Simulation summary

r2SCAN gives the (001) surface of CaRhP [P213] (9.2 Å film) a surface energy per unit area of 1.4 J/m². PBEsol+D3(BJ) gives the (11-20) surface of CsCaSbCl6 [P312] (10.5 Å film) (remark: doubtful: it includes the strain energy of another functional's geometry) a surface energy per unit area of 0.3 J/m². rev-vdW-DF2 gives Au5Ag6Cu(001) [Immm] (12.0 Å slab) (remark: doubtful: it includes the strain energy of another functional's geometry) a surface energy per unit area of 1.2 J/m². PBEsol gives Y2FeCo3(10-10) [P63/mmc] (13.2 Å slab) a surface energy per unit area of 1.6 J/m². PBEsol gives the (11-20) surface of Pt2CuZn [R-3m] (6.9 Å film) a surface energy per unit area of 2.0 J/m². SOGGA gives CoPtPdNi(100) [I-4m2] (7.5 Å slab) (remark: doubtful: it includes the strain energy of another functional's geometry) a surface energy per unit area of 2.5 J/m². HSE06 predicts that Sr2Cu(101) [I4/mcm] (5.1 Å slab) (remark: doubtful: it includes the strain energy of another functional's geometry) has a surface energy per unit area of 0.4 J/m². vdW-DF3-opt1 predicts that KRh2P2(101) [I4/mmm] (7.4 Å slab) (remark: doubtful: it includes the strain energy of another functional's geometry) has a surface energy per unit area of 1.2 J/m². SevenNet-l3i5 (machine-learned potential) gives the (100) surface of USbS [P4/nmm] (6.0 Å film) a surface energy per unit area of 0.7 J/m². MACE-MPA-0 (machine-learned potential) gives layered perovskite NaLaTiO4(100) (5.6 Å slab) a surface energy per unit area of 0.9 J/m². HSE06 gives K2NaRhF6(110) [Fm-3m] (5.9 Å slab) a surface energy per unit area of 0.4 J/m². LDA predicts that CaLaPTe(11-20) [R3m] (6.5 Å slab) (remark: doubtful: it includes the strain energy of another functional's geometry) has a surface energy per unit area of 1.1 J/m².